Relaxed structures from a DFT study of these cases:
- a 2-atom Re cluster on α-cristobalite SiO2(101) with 4.9 single silanols per nm²
- a single Re adatom on α-cristobalite SiO2(101) with 4.9 single silanols per nm²
- a 3-atom Re cluster on α-cristobalite SiO2(101) with 4.9 single silanols per nm²
- a 4-atom Re cluster on α-cristobalite SiO2(101) with 4.9 single silanols per nm²
- a 5-atom Re cluster on α-cristobalite SiO2(101) with 4.9 single silanols per nm²
- a 6-atom Re cluster on α-cristobalite SiO2(101) with 4.9 single silanols per nm²

They can include metastable forms and reference structures, such as a clean host or a free molecule. Learned potentials proposed many of the starting structures, and made any amorphous part.

A slab (H16O64Re2Si32), relaxed in r2SCAN+rVV10 with the first 40 atoms held:
114
Lattice="12.8567 0 0 -2.0524 12.6918 0 0 0 26.8" pbc="T T F"
H 7.08 2.814 2
H 3.353 5.987 2
H -0.375 9.16 2
H 8.755 12.333 2
H 1.73 0.184 2.474
H 10.859 3.357 2.474
H 7.132 6.53 2.474
H 3.405 9.703 2.474
O 5.86 1.102 3.332
O 2.133 4.275 3.332
O 11.262 7.448 3.332
O 7.535 10.621 3.332
Si 6.589 2.542 3.355
Si 2.862 5.715 3.355
Si -0.866 8.888 3.355
Si 8.264 12.061 3.355
Si 2.254 0.294 3.843
O 9.267 0.518 3.774
Si 11.383 3.467 3.843
O 5.539 3.691 3.774
Si 7.656 6.64 3.843
O 1.812 6.864 3.774
Si 3.929 9.813 3.843
O 10.941 10.037 3.774
O 0 2.816 3.898
O 9.129 5.989 3.898
O 5.402 9.162 3.898
O 1.675 12.335 3.898
Si 5.232 0.017 4.345
O 2.383 1.84 4.29
Si 1.505 3.19 4.345
O 11.512 5.013 4.29
Si 10.634 6.363 4.345
O 7.785 8.186 4.29
Si 6.907 9.536 4.345
O 4.058 11.359 4.29
O 7.806 2.578 4.414
O 4.078 5.75 4.414
O 0.351 8.923 4.414
O 9.48 12.096 4.414
Si 9.101 1.718 4.846
Si 5.38 4.891 4.845
O 10.406 2.672 4.866
O 6.68 5.848 4.863
Si 1.649 8.065 4.856
O 2.952 9.017 4.862
Si 10.782 11.24 4.85
O -0.775 12.198 4.862
O 5.25 0.665 5.823
O 1.54 3.81 5.834
O 10.628 7.016 5.822
O 6.947 10.163 5.829
O 8.869 1.139 6.335
O 5.217 4.266 6.325
O 1.441 7.5 6.356
O 10.605 10.679 6.351
Si 4.616 0.411 7.28
O 0.06 2.2 7.289
Si 0.894 3.587 7.291
O 9.246 5.364 7.299
Si 10.003 6.804 7.289
O 5.424 8.586 7.274
Si 6.289 9.951 7.284
O 1.807 11.672 7.257
O 3.583 1.601 7.645
O -0.105 4.812 7.612
O 5.309 11.197 7.59
O 8.978 7.982 7.671
Si 9.4 1.321 7.848
Si 5.698 4.545 7.843
Si 1.961 7.685 7.882
Si -1.759 10.891 7.879
O 10.863 0.665 8.004
O 7.166 3.913 8.126
O 5.838 6.124 8.101
O 3.426 7.042 8.058
O -0.286 10.278 8.104
O 9.561 2.894 8.212
Si 12.377 1.109 8.348
Si 8.716 4.253 8.334
Si 4.963 7.462 8.346
O 2.083 9.247 8.279
O -1.646 12.457 8.278
O 5.788 0.455 8.392
O 2.05 3.571 8.421
O 11.199 6.816 8.371
O 7.44 9.942 8.415
Si 1.26 10.632 8.381
Si -0.359 5.939 8.747
Si 3.401 2.748 8.776
O 4.636 3.8 8.806
Si 8.784 9.126 8.822
O 10.046 10.137 8.832
Si 5.051 12.283 8.759
O 8.373 0.595 8.86
O 0.929 6.906 8.862
O 12.503 1.83 9.806
O 5.223 8.075 9.822
O 1.44 11.317 9.848
O 8.959 4.854 9.875
H 9.894 4.997 10.123
O -0.787 5.211 10.146
H 2.335 11.312 10.211
O 4.7 11.552 10.166
O 3.319 2.125 10.266
O 8.702 8.524 10.308
H 3.149 1.183 10.356
H -0.328 4.396 10.378
H 5.156 10.731 10.381
H 5.565 7.427 10.478
H 12.379 1.286 10.587
H 7.993 7.894 10.569
Re 7.38 5.518 11.361
Re 5.369 4.936 11.536

A slab (H16O64Re2Si32, net moment 2 μB), relaxed in r2SCAN+rVV10 with the first 40 atoms held:
114
Lattice="12.8567 0 0 -2.0524 12.6918 0 0 0 26.8" pbc="T T F"
H 7.08 2.814 2
H 3.353 5.987 2
H -0.375 9.16 2
H 8.755 12.333 2
H 1.73 0.184 2.474
H 10.859 3.357 2.474
H 7.132 6.53 2.474
H 3.405 9.703 2.474
O 5.86 1.102 3.332
O 2.133 4.275 3.332
O 11.262 7.448 3.332
O 7.535 10.621 3.332
Si 6.589 2.542 3.355
Si 2.862 5.715 3.355
Si -0.866 8.888 3.355
Si 8.264 12.061 3.355
Si 2.254 0.294 3.843
O 9.267 0.518 3.774
Si 11.383 3.467 3.843
O 5.539 3.691 3.774
Si 7.656 6.64 3.843
O 1.812 6.864 3.774
Si 3.929 9.813 3.843
O 10.941 10.037 3.774
O 0 2.816 3.898
O 9.129 5.989 3.898
O 5.402 9.162 3.898
O 1.675 12.335 3.898
Si 5.232 0.017 4.345
O 2.383 1.84 4.29
Si 1.505 3.19 4.345
O 11.512 5.013 4.29
Si 10.634 6.363 4.345
O 7.785 8.186 4.29
Si 6.907 9.536 4.345
O 4.058 11.359 4.29
O 7.806 2.578 4.414
O 4.078 5.75 4.414
O 0.351 8.923 4.414
O 9.48 12.096 4.414
Si 9.108 1.72 4.848
O 10.407 2.679 4.862
Si 5.377 4.888 4.852
O 6.676 5.85 4.867
Si 1.65 8.073 4.852
O 2.961 9.013 4.867
Si 10.774 11.236 4.85
O -0.773 12.184 4.866
O 5.279 0.619 5.84
O 1.542 3.833 5.823
O 10.671 7.006 5.822
O 6.895 10.171 5.831
O 8.942 1.133 6.336
O 5.184 4.291 6.341
O 10.526 10.652 6.334
O 1.441 7.567 6.38
O 0.195 2.057 7.204
O 9.215 5.311 7.194
Si 4.669 0.319 7.303
Si 0.915 3.504 7.269
Si 10.01 6.718 7.261
O 5.577 8.483 7.333
Si 6.314 9.941 7.317
O 1.886 11.556 7.265
O 3.594 1.483 7.634
O -0.154 4.656 7.643
O 8.993 7.91 7.632
O 5.284 11.101 7.736
Si 11.097 10.794 7.842
Si 9.468 1.347 7.854
Si 5.693 4.43 7.872
Si 1.91 7.65 7.919
O -0.277 10.157 7.898
O 10.937 0.714 8.06
O 7.182 3.853 8.068
O 3.42 7.09 8.074
O 9.608 2.917 8.212
Si 12.485 1.046 8.347
Si 8.721 4.257 8.331
O 5.782 6.002 8.272
Si 4.979 7.381 8.339
O -1.615 12.342 8.274
O 5.819 0.382 8.428
O 2.095 3.536 8.375
O 11.18 6.694 8.379
O 7.53 9.965 8.375
Si 1.189 10.619 8.389
O 2.012 9.184 8.516
O 8.423 0.612 8.817
Si 3.385 2.632 8.758
O 4.672 3.618 8.821
Si -0.385 5.802 8.762
O 0.912 6.772 8.823
Si 8.799 9.052 8.767
O 10.12 9.982 8.842
Si 5.121 12.281 8.867
O -0.168 1.75 9.802
O 8.905 4.944 9.796
O 1.17 11.427 9.79
O 5.058 7.985 9.886
H 0.719 1.677 10.181
O 3.03 1.934 10.182
H 9.784 4.859 10.189
O -0.75 5.126 10.194
O 8.39 8.365 10.184
H 3.326 1.022 10.296
H 5.923 8.219 10.259
H -0.354 4.273 10.398
H 8.793 7.522 10.411
O 5.07 11.741 10.371
H 1.659 10.974 10.537
H 4.426 11.008 10.595
Re 3.218 9.04 10.666
Re 2.619 9.676 12.549

A slab (H16O64Re2Si32, net moment 2 μB), relaxed in r2SCAN+rVV10 with the first 40 atoms held:
114
Lattice="12.8567 0 0 -2.0524 12.6918 0 0 0 26.8" pbc="T T F"
H 7.08 2.814 2
H 3.353 5.987 2
H -0.375 9.16 2
H 8.755 12.333 2
H 1.73 0.184 2.474
H 10.859 3.357 2.474
H 7.132 6.53 2.474
H 3.405 9.703 2.474
O 5.86 1.102 3.332
O 2.133 4.275 3.332
O 11.262 7.448 3.332
O 7.535 10.621 3.332
Si 6.589 2.542 3.355
Si 2.862 5.715 3.355
Si -0.866 8.888 3.355
Si 8.264 12.061 3.355
Si 2.254 0.294 3.843
O 9.267 0.518 3.774
Si 11.383 3.467 3.843
O 5.539 3.691 3.774
Si 7.656 6.64 3.843
O 1.812 6.864 3.774
Si 3.929 9.813 3.843
O 10.941 10.037 3.774
O 0 2.816 3.898
O 9.129 5.989 3.898
O 5.402 9.162 3.898
O 1.675 12.335 3.898
Si 5.232 0.017 4.345
O 2.383 1.84 4.29
Si 1.505 3.19 4.345
O 11.512 5.013 4.29
Si 10.634 6.363 4.345
O 7.785 8.186 4.29
Si 6.907 9.536 4.345
O 4.058 11.359 4.29
O 7.806 2.578 4.414
O 4.078 5.75 4.414
O 0.351 8.923 4.414
O 9.48 12.096 4.414
Si 1.646 8.065 4.845
Si 9.104 1.718 4.857
O 10.406 2.675 4.86
Si 5.377 4.89 4.85
O 6.676 5.852 4.864
O 2.956 9.012 4.866
Si 10.785 11.24 4.852
O -0.774 12.197 4.861
O 5.262 0.69 5.805
O 1.546 3.843 5.817
O 10.648 7.005 5.828
O 6.876 10.15 5.835
O 5.193 4.307 6.345
O 1.409 7.483 6.332
O 8.93 1.139 6.355
O 10.639 10.671 6.36
O 0.1 2.172 7.218
Si 4.647 0.431 7.267
Si 0.885 3.585 7.258
O 9.214 5.366 7.279
Si 10.022 6.764 7.291
Si 6.301 9.995 7.33
O 1.899 11.661 7.258
O 5.549 8.565 7.48
O 3.568 1.587 7.61
O -0.134 4.787 7.602
O 9.029 7.982 7.675
O 5.297 11.195 7.683
Si 1.948 7.661 7.842
Si 9.434 1.356 7.884
Si 5.69 4.485 7.874
Si -1.673 10.901 7.873
O 3.417 6.993 7.967
O 10.909 0.737 8.101
O 7.168 3.888 8.096
O -0.199 10.303 8.108
O 9.573 2.93 8.226
O 2.135 9.21 8.241
O -1.596 12.465 8.248
O 5.796 6.052 8.271
O 7.567 10.066 8.336
O 5.826 0.543 8.357
Si 12.448 1.131 8.357
O 2.046 3.598 8.385
Si 8.706 4.281 8.379
O 11.2 6.779 8.398
Si 4.919 7.393 8.377
Si 1.359 10.623 8.385
Si 3.358 2.723 8.746
Si 8.852 9.189 8.73
O 4.643 3.705 8.827
Si -0.347 5.9 8.757
O 0.936 6.886 8.839
O 10.167 10.099 8.848
Si 5.046 12.341 8.822
O 8.404 0.61 8.873
O -0.197 1.826 9.816
O 8.881 4.915 9.864
O 4.967 7.946 9.937
O 1.603 11.262 9.854
H 0.69 1.738 10.193
O 2.996 2.044 10.179
O -0.683 5.183 10.175
O 8.442 8.582 10.213
H 2.526 11.291 10.161
O 4.594 11.707 10.228
H -0.328 4.299 10.323
H 9.763 4.855 10.251
H 3.489 1.265 10.453
H 4.563 7.401 10.624
H 8.935 7.855 10.608
H 5.178 10.982 10.651
Re 6.464 9.157 11.251
Re 6.086 10.051 13.082

A slab (H16O64Re2Si32, net moment 2 μB), relaxed in r2SCAN+rVV10 with the first 40 atoms held:
114
Lattice="12.8567 0 0 -2.0524 12.6918 0 0 0 26.8" pbc="T T F"
H 7.08 2.814 2
H 3.353 5.987 2
H -0.375 9.16 2
H 8.755 12.333 2
H 1.73 0.184 2.474
H 10.859 3.357 2.474
H 7.132 6.53 2.474
H 3.405 9.703 2.474
O 5.86 1.102 3.332
O 2.133 4.275 3.332
O 11.262 7.448 3.332
O 7.535 10.621 3.332
Si 6.589 2.542 3.355
Si 2.862 5.715 3.355
Si -0.866 8.888 3.355
Si 8.264 12.061 3.355
Si 2.254 0.294 3.843
O 9.267 0.518 3.774
Si 11.383 3.467 3.843
O 5.539 3.691 3.774
Si 7.656 6.64 3.843
O 1.812 6.864 3.774
Si 3.929 9.813 3.843
O 10.941 10.037 3.774
O 0 2.816 3.898
O 9.129 5.989 3.898
O 5.402 9.162 3.898
O 1.675 12.335 3.898
Si 5.232 0.017 4.345
O 2.383 1.84 4.29
Si 1.505 3.19 4.345
O 11.512 5.013 4.29
Si 10.634 6.363 4.345
O 7.785 8.186 4.29
Si 6.907 9.536 4.345
O 4.058 11.359 4.29
O 7.806 2.578 4.414
O 4.078 5.75 4.414
O 0.351 8.923 4.414
O 9.48 12.096 4.414
Si 5.381 4.894 4.847
Si 1.651 8.063 4.849
Si 10.78 11.24 4.849
Si 9.101 1.718 4.853
O 10.408 2.669 4.865
O 6.679 5.853 4.861
O 2.949 9.024 4.865
O -0.772 12.19 4.866
O 5.216 0.66 5.827
O 1.536 3.8 5.839
O 10.661 7.007 5.824
O 6.937 10.188 5.819
O 8.87 1.14 6.342
O 5.216 4.312 6.339
O 1.467 7.471 6.342
O 10.595 10.669 6.352
O 9.253 5.317 7.247
O 5.446 8.548 7.213
Si 4.585 0.476 7.297
O 0.059 2.179 7.287
Si 0.883 3.575 7.298
Si 10.009 6.747 7.274
Si 6.255 9.947 7.256
O 1.739 11.744 7.324
O -0.12 4.809 7.601
O 8.977 7.944 7.613
O 5.25 11.162 7.591
O 3.585 1.679 7.664
Si 9.393 1.321 7.866
Si 5.711 4.561 7.862
Si 1.959 7.678 7.87
Si 11.043 10.873 7.89
O 10.86 0.67 8.013
O 7.172 3.927 8.115
O 3.432 7.081 8.117
O 5.852 6.138 8.187
O 2.071 9.263 8.2
O -0.333 10.26 8.154
O 9.538 2.882 8.251
Si 4.978 7.481 8.347
Si 1.223 10.613 8.341
O -1.677 12.433 8.296
O 5.778 0.474 8.381
Si 12.369 1.118 8.386
O 2.025 3.596 8.439
Si 8.723 4.271 8.376
O 11.177 6.786 8.394
O 7.414 9.936 8.385
Si 5.018 12.275 8.748
O 8.365 0.546 8.849
Si 3.397 2.814 8.829
O 4.635 3.852 8.817
Si -0.36 5.92 8.755
O 0.906 6.929 8.839
Si 8.73 9.072 8.75
O 10.003 10.073 8.83
O 12.503 1.831 9.829
O 8.947 4.938 9.844
O 5.193 8.147 9.818
O 1.388 11.178 9.899
O 4.607 11.546 10.146
H 9.842 4.869 10.203
O -0.703 5.206 10.174
H 6.088 8.085 10.178
O 8.377 8.373 10.175
H 2.285 11.387 10.212
O 3.38 2.21 10.311
H -0.25 4.381 10.384
H 8.82 7.549 10.4
H 5.033 10.711 10.367
H -0.045 1.311 10.607
H 2.652 1.669 10.685
Re -0.417 11.848 11.154
Re 1.362 0.578 12.642

A slab (H16O64Re2Si32), relaxed in r2SCAN+rVV10 with the first 40 atoms held:
114
Lattice="12.8567 0 0 -2.0524 12.6918 0 0 0 26.8" pbc="T T F"
H 7.08 2.814 2
H 3.353 5.987 2
H -0.375 9.16 2
H 8.755 12.333 2
H 1.73 0.184 2.474
H 10.859 3.357 2.474
H 7.132 6.53 2.474
H 3.405 9.703 2.474
O 5.86 1.102 3.332
O 2.133 4.275 3.332
O 11.262 7.448 3.332
O 7.535 10.621 3.332
Si 6.589 2.542 3.355
Si 2.862 5.715 3.355
Si -0.866 8.888 3.355
Si 8.264 12.061 3.355
Si 2.254 0.294 3.843
O 9.267 0.518 3.774
Si 11.383 3.467 3.843
O 5.539 3.691 3.774
Si 7.656 6.64 3.843
O 1.812 6.864 3.774
Si 3.929 9.813 3.843
O 10.941 10.037 3.774
O 0 2.816 3.898
O 9.129 5.989 3.898
O 5.402 9.162 3.898
O 1.675 12.335 3.898
Si 5.232 0.017 4.345
O 2.383 1.84 4.29
Si 1.505 3.19 4.345
O 11.512 5.013 4.29
Si 10.634 6.363 4.345
O 7.785 8.186 4.29
Si 6.907 9.536 4.345
O 4.058 11.359 4.29
O 7.806 2.578 4.414
O 4.078 5.75 4.414
O 0.351 8.923 4.414
O 9.48 12.096 4.414
Si 5.378 4.89 4.848
Si 1.652 8.064 4.848
Si 9.108 1.721 4.851
O 10.407 2.68 4.861
O 6.676 5.852 4.864
O 2.953 9.02 4.865
Si 10.776 11.237 4.855
O -0.775 12.189 4.864
O 5.255 0.645 5.83
O 1.524 3.836 5.825
O 10.668 7.022 5.816
O 6.89 10.189 5.82
O 5.194 4.296 6.34
O 1.489 7.448 6.336
O 10.547 10.662 6.348
O 8.944 1.155 6.352
O 9.175 5.401 7.225
Si 4.593 0.47 7.289
O 0.099 2.194 7.283
Si 0.876 3.614 7.282
Si 9.982 6.802 7.253
O 5.447 8.621 7.344
Si 6.248 10.036 7.288
O 1.677 11.796 7.316
O 3.619 1.729 7.576
O -0.131 4.838 7.617
O 8.975 8.02 7.574
O 5.257 11.254 7.63
Si 9.426 1.411 7.88
Si 5.688 4.54 7.861
Si 1.951 7.742 7.857
Si 11.061 10.861 7.873
O -0.332 10.215 8.044
O 10.886 0.781 8.147
O 7.155 3.934 8.123
O 2.065 9.319 8.127
O 9.57 2.989 8.204
O 5.817 6.128 8.151
O 3.413 7.119 8.173
O -1.661 12.427 8.242
O 5.745 0.485 8.418
Si 12.439 1.125 8.398
O 2.039 3.665 8.406
Si 8.699 4.335 8.355
O 11.139 6.806 8.387
Si 4.967 7.47 8.358
O 7.447 10.039 8.369
Si 1.192 10.663 8.366
Si -0.382 5.971 8.744
Si 8.73 9.133 8.727
O 8.347 0.706 8.839
Si 3.37 2.812 8.753
O 0.877 7.002 8.834
Si 5.048 12.37 8.807
O 4.631 3.825 8.851
O 10.029 10.084 8.858
O 8.908 5.015 9.822
O 1.406 11.271 9.85
O -0.179 1.765 9.873
O 5.282 7.986 9.918
H 6.232 8.124 10.122
O 8.277 8.374 10.106
H 0.722 1.707 10.218
O 3.027 2.077 10.162
H 9.791 4.93 10.206
O -0.695 5.306 10.195
H 8.702 7.534 10.316
O 4.957 11.722 10.274
H 3.539 1.302 10.416
H -0.211 4.514 10.45
H 4.274 11.043 10.463
H 1.478 10.592 10.563
Re 1.752 8.158 11.407
Re 3.78 8.723 11.4

A slab (H16O64Re2Si32, net moment 2 μB), relaxed in r2SCAN+rVV10 with the first 40 atoms held:
114
Lattice="12.8567 0 0 -2.0524 12.6918 0 0 0 26.8" pbc="T T F"
H 7.08 2.814 2
H 3.353 5.987 2
H -0.375 9.16 2
H 8.755 12.333 2
H 1.73 0.184 2.474
H 10.859 3.357 2.474
H 7.132 6.53 2.474
H 3.405 9.703 2.474
O 5.86 1.102 3.332
O 2.133 4.275 3.332
O 11.262 7.448 3.332
O 7.535 10.621 3.332
Si 6.589 2.542 3.355
Si 2.862 5.715 3.355
Si -0.866 8.888 3.355
Si 8.264 12.061 3.355
Si 2.254 0.294 3.843
O 9.267 0.518 3.774
Si 11.383 3.467 3.843
O 5.539 3.691 3.774
Si 7.656 6.64 3.843
O 1.812 6.864 3.774
Si 3.929 9.813 3.843
O 10.941 10.037 3.774
O 0 2.816 3.898
O 9.129 5.989 3.898
O 5.402 9.162 3.898
O 1.675 12.335 3.898
Si 5.232 0.017 4.345
O 2.383 1.84 4.29
Si 1.505 3.19 4.345
O 11.512 5.013 4.29
Si 10.634 6.363 4.345
O 7.785 8.186 4.29
Si 6.907 9.536 4.345
O 4.058 11.359 4.29
O 7.806 2.578 4.414
O 4.078 5.75 4.414
O 0.351 8.923 4.414
O 9.48 12.096 4.414
Si 1.647 8.065 4.849
Si 9.106 1.72 4.857
O 10.409 2.675 4.864
Si 5.377 4.893 4.855
O 6.68 5.848 4.865
O 2.954 9.015 4.866
Si 10.781 11.238 4.851
O -0.774 12.194 4.865
O 5.259 0.652 5.828
O 1.526 3.824 5.827
O 10.664 7.014 5.82
O 6.916 10.161 5.831
O 1.412 7.492 6.339
O 10.601 10.654 6.347
O 8.923 1.165 6.365
O 5.187 4.331 6.357
O 9.244 5.304 7.206
O 1.798 11.647 7.245
Si 4.611 0.386 7.278
O 0.107 2.14 7.259
Si 0.878 3.563 7.278
Si 10.014 6.726 7.26
O 5.464 8.525 7.303
Si 6.271 9.928 7.289
O 3.583 1.583 7.626
O -0.146 4.761 7.628
O 8.967 7.903 7.628
O 5.287 11.15 7.646
Si 9.416 1.36 7.899
Si 5.675 4.521 7.891
Si 1.94 7.659 7.859
Si -1.743 10.85 7.872
O 3.405 7.005 8.001
O 10.886 0.737 8.117
O 7.156 3.918 8.1
O -0.271 10.233 8.092
O 9.536 2.922 8.301
O 5.787 6.081 8.303
O 2.104 9.216 8.27
O -1.644 12.408 8.265
O 5.767 0.405 8.405
Si 12.433 1.095 8.388
O 2.05 3.592 8.392
Si 8.697 4.298 8.361
O 11.173 6.76 8.384
Si 4.916 7.436 8.378
O 7.472 9.917 8.376
Si 1.273 10.601 8.373
Si 8.799 9.076 8.723
Si 3.363 2.722 8.759
O 4.644 3.708 8.834
Si -0.37 5.897 8.763
O 0.909 6.884 8.835
O 10.081 10.035 8.818
Si 5.052 12.272 8.801
O 8.365 0.591 8.856
O 8.883 5.048 9.802
O 1.466 11.267 9.845
O -0.215 1.757 9.86
O 5.087 8.011 9.889
H 4.75 8.887 10.11
H 0.68 1.698 10.221
O 3.003 2.038 10.191
H 9.765 4.984 10.195
O -0.738 5.217 10.193
H 8.539 7.368 10.209
O 8.549 8.34 10.192
H 2.349 11.218 10.233
O 4.72 11.567 10.221
H 3.476 1.239 10.444
H -0.276 4.413 10.449
H 5.486 11.355 10.819
Re 7.349 9.659 11.624
Re 7.77 11.661 11.959

A slab (H16O64Re2Si32, net moment 2 μB), relaxed in r2SCAN+rVV10 with the first 40 atoms held:
114
Lattice="12.8567 0 0 -2.0524 12.6918 0 0 0 26.8" pbc="T T F"
H 7.08 2.814 2
H 3.353 5.987 2
H -0.375 9.16 2
H 8.755 12.333 2
H 1.73 0.184 2.474
H 10.859 3.357 2.474
H 7.132 6.53 2.474
H 3.405 9.703 2.474
O 5.86 1.102 3.332
O 2.133 4.275 3.332
O 11.262 7.448 3.332
O 7.535 10.621 3.332
Si 6.589 2.542 3.355
Si 2.862 5.715 3.355
Si -0.866 8.888 3.355
Si 8.264 12.061 3.355
Si 2.254 0.294 3.843
O 9.267 0.518 3.774
Si 11.383 3.467 3.843
O 5.539 3.691 3.774
Si 7.656 6.64 3.843
O 1.812 6.864 3.774
Si 3.929 9.813 3.843
O 10.941 10.037 3.774
O 0 2.816 3.898
O 9.129 5.989 3.898
O 5.402 9.162 3.898
O 1.675 12.335 3.898
Si 5.232 0.017 4.345
O 2.383 1.84 4.29
Si 1.505 3.19 4.345
O 11.512 5.013 4.29
Si 10.634 6.363 4.345
O 7.785 8.186 4.29
Si 6.907 9.536 4.345
O 4.058 11.359 4.29
O 7.806 2.578 4.414
O 4.078 5.75 4.414
O 0.351 8.923 4.414
O 9.48 12.096 4.414
Si 5.381 4.895 4.844
Si 9.102 1.719 4.851
O 10.407 2.671 4.864
O 6.679 5.853 4.863
Si 1.65 8.062 4.851
O 2.949 9.023 4.864
Si 10.781 11.235 4.861
O -0.774 12.194 4.862
O 5.219 0.647 5.837
O 1.547 3.834 5.823
O 10.648 7.013 5.822
O 6.931 10.193 5.817
O 8.859 1.153 6.343
O 5.217 4.312 6.341
O 1.465 7.451 6.335
O 10.625 10.646 6.359
O 0.018 2.221 7.207
Si 0.832 3.611 7.25
O 5.379 8.624 7.232
Si 4.575 0.475 7.301
O 9.182 5.392 7.263
Si 9.98 6.801 7.271
Si 6.231 9.999 7.25
O 1.696 11.775 7.36
O -0.158 4.85 7.55
O 3.614 1.735 7.637
O 8.974 8.021 7.599
O 5.255 11.247 7.557
Si 9.377 1.379 7.862
Si 5.7 4.624 7.853
Si 1.925 7.693 7.869
Si 11.047 10.918 7.908
O 10.834 0.739 8.04
O 5.835 6.202 8.136
O 3.401 7.104 8.15
O 9.509 2.948 8.212
O 7.135 3.975 8.18
O 2.029 9.278 8.159
O -0.346 10.294 8.223
O -1.72 12.492 8.195
O 5.742 0.489 8.419
Si 12.363 1.175 8.351
O 1.98 3.628 8.403
Si 8.696 4.328 8.392
O 11.144 6.814 8.397
Si 4.943 7.531 8.351
O 7.375 9.981 8.393
Si 1.207 10.641 8.408
Si 3.371 2.898 8.727
Si -0.397 5.931 8.735
Si 8.714 9.141 8.745
Si 5.02 12.324 8.745
O 4.59 3.946 8.821
O 0.874 6.934 8.835
O 9.971 10.148 8.84
O 8.337 0.628 8.856
O 12.524 1.934 9.77
O 5.189 8.143 9.837
O 8.951 4.962 9.867
O 1.663 11.081 9.95
O -0.734 5.155 10.123
O 4.661 11.556 10.139
H -0.413 4.248 10.222
H 9.863 4.927 10.187
H 6.103 8.121 10.153
O 8.345 8.43 10.163
H 2.595 10.954 10.212
O 3.289 2.248 10.256
H 8.848 7.657 10.435
H 5.241 10.848 10.434
H 0.215 1.461 10.475
Re 2.779 0.178 10.671
H 3.826 2.65 10.951
Re -0.919 12.509 11.875

A slab (H16O64Re2Si32, net moment 2 μB), relaxed in r2SCAN+rVV10 with the first 40 atoms held:
114
Lattice="12.8567 0 0 -2.0524 12.6918 0 0 0 26.8" pbc="T T F"
H 7.08 2.814 2
H 3.353 5.987 2
H -0.375 9.16 2
H 8.755 12.333 2
H 1.73 0.184 2.474
H 10.859 3.357 2.474
H 7.132 6.53 2.474
H 3.405 9.703 2.474
O 5.86 1.102 3.332
O 2.133 4.275 3.332
O 11.262 7.448 3.332
O 7.535 10.621 3.332
Si 6.589 2.542 3.355
Si 2.862 5.715 3.355
Si -0.866 8.888 3.355
Si 8.264 12.061 3.355
Si 2.254 0.294 3.843
O 9.267 0.518 3.774
Si 11.383 3.467 3.843
O 5.539 3.691 3.774
Si 7.656 6.64 3.843
O 1.812 6.864 3.774
Si 3.929 9.813 3.843
O 10.941 10.037 3.774
O 0 2.816 3.898
O 9.129 5.989 3.898
O 5.402 9.162 3.898
O 1.675 12.335 3.898
Si 5.232 0.017 4.345
O 2.383 1.84 4.29
Si 1.505 3.19 4.345
O 11.512 5.013 4.29
Si 10.634 6.363 4.345
O 7.785 8.186 4.29
Si 6.907 9.536 4.345
O 4.058 11.359 4.29
O 7.806 2.578 4.414
O 4.078 5.75 4.414
O 0.351 8.923 4.414
O 9.48 12.096 4.414
Si 9.098 1.717 4.831
Si 5.375 4.891 4.85
O 10.403 2.669 4.868
O 6.679 5.846 4.862
Si 1.651 8.067 4.855
O 2.955 9.02 4.865
Si 10.779 11.243 4.863
O -0.768 12.186 4.86
O 5.272 0.657 5.825
O 1.596 3.823 5.821
O 6.919 10.173 5.831
O 10.679 6.956 5.852
O 8.834 1.072 6.29
O 5.17 4.307 6.338
O 1.457 7.52 6.365
O 10.573 10.733 6.383
O 0.118 2.122 7.17
Si 0.898 3.53 7.239
Si 4.664 0.426 7.296
O 9.101 5.412 7.287
Si 10.024 6.739 7.309
O 5.507 8.55 7.318
Si 6.306 9.955 7.305
O 1.839 11.694 7.31
O -0.129 4.755 7.512
O 3.642 1.621 7.652
O 9.119 8.021 7.662
O 5.325 11.183 7.683
Si 9.431 1.34 7.754
O 10.884 0.669 7.92
Si 5.659 4.524 7.866
Si 1.952 7.707 7.897
Si -1.774 10.974 7.91
O 9.538 2.923 8.035
O 7.115 3.859 8.082
O 3.427 7.097 8.105
O -0.303 10.328 8.072
O 5.814 6.092 8.215
Si 8.659 4.248 8.321
O 2.02 9.254 8.347
O 5.856 0.472 8.392
Si 12.375 1.224 8.426
O 2.007 3.542 8.422
Si 4.971 7.46 8.398
O 7.498 9.969 8.396
Si 1.236 10.664 8.412
O -1.662 12.519 8.352
O 11.17 6.606 8.458
Si -0.301 5.818 8.703
Si 3.373 2.737 8.795
O 4.597 3.795 8.838
O 0.919 6.864 8.832
Si 8.828 9.145 8.789
Si 5.119 12.327 8.812
O 8.472 0.63 8.873
O 10.067 10.172 8.892
O 8.938 4.764 9.84
O 5.115 8.043 9.903
O 1.49 11.268 9.901
O -0.376 4.916 10.098
H 1.239 12.184 10.075
O 3.181 1.976 10.209
H 6.004 8.224 10.228
O 8.479 8.442 10.216
O 5.006 11.74 10.312
H 9.55 4.223 10.355
H 8.924 7.618 10.432
Re 12.31 2.41 10.517
H 4.205 11.257 10.537
Re 10.562 1.179 10.745
H 2.479 2.325 10.796
H 0.271 5.122 10.784
O 0.994 2.934 11.645
H 1.055 2.58 12.538
